First-principles data

At the EAM (force field) level, PtPdCo4 (R-3m) (remark: without LO-TO splitting) shows a highest zone-center phonon of 272 cm-1.